[r²SCAN + spin-orbit coupling] PbS3O10 in Pbcn: valence spin splitting = 0.00 meV, valence spin splitting coefficient α = 0.00 eV Å, conduction spin splitting = 0.00 meV, conduction spin splitting coefficient α = 0.00 eV Å
[r²SCAN + spin-orbit coupling] RbKAuSb in No. 40: valence spin splitting = 0.00 meV, valence spin splitting coefficient α = 0.06 eV Å, conduction spin splitting = 17 meV, conduction spin splitting coefficient α = 0.25 eV Å
[r²SCAN + spin-orbit coupling] Ba₃TeO₆ in No. 14: valence spin splitting = 0.00 meV, valence spin splitting coefficient α = 0.00 eV Å, conduction spin splitting = 0.00 meV, conduction spin splitting coefficient α = 0.00 eV Å
[r²SCAN + spin-orbit coupling] Ca₂Cd₃O₅ in No. 12: valence spin splitting = 0.00 meV, valence spin splitting coefficient α = 0.00 eV Å, conduction spin splitting = 0.00 meV, conduction spin splitting coefficient α = 0.00 eV Å
[r²SCAN + spin-orbit coupling] C₁₂H₁₄Cl₂N₂ in No. 58: valence spin splitting = 0.00 meV, valence spin splitting coefficient α = 0.00 eV Å, conduction spin splitting = 0.00 meV, conduction spin splitting coefficient α = 0.00 eV Å
[r²SCAN + spin-orbit coupling] TlCd(NO₂)₃ in No. 146: valence spin splitting = 0.00 meV, conduction spin splitting = 170 meV, conduction spin splitting coefficient α = 0.49 eV Å
[r²SCAN + spin-orbit coupling] CaLaAgS₃ in No. 62: valence spin splitting = 0.00 meV, valence spin splitting coefficient α = 0.00 eV Å, conduction spin splitting = 0.00 meV, conduction spin splitting coefficient α = 0.00 eV Å
[r²SCAN + spin-orbit coupling] SrAg2SnF8 in P2/m: valence spin splitting = 0.00 meV, valence spin splitting coefficient α = 0.00 eV Å, conduction spin splitting = 0.00 meV, conduction spin splitting coefficient α = 0.00 eV Å
[r²SCAN + spin-orbit coupling] Ba₈P₃NCl₄ in No. 166: valence spin splitting = 0.00 meV, valence spin splitting coefficient α = 0.00 eV Å, conduction spin splitting = 0.00 meV, conduction spin splitting coefficient α = 0.00 eV Å
[r²SCAN + spin-orbit coupling] C₁₀H₆CdN₁₀O₆ in No. 15: valence spin splitting = 0.00 meV, valence spin splitting coefficient α = 0.00 eV Å, conduction spin splitting = 0.00 meV, conduction spin splitting coefficient α = 0.00 eV Å
[r²SCAN + spin-orbit coupling] Cs₂Hg₃I₈ in No. 8: valence spin splitting = 0.00 meV, valence spin splitting coefficient α = 0.09 eV Å, conduction spin splitting = 13 meV, conduction spin splitting coefficient α = 0.28 eV Å
[r²SCAN + spin-orbit coupling] BaSn2O3 in Pnna: valence spin splitting = 0.00 meV, valence spin splitting coefficient α = 0.00 eV Å, conduction spin splitting = 0.00 meV, conduction spin splitting coefficient α = 0.00 eV Å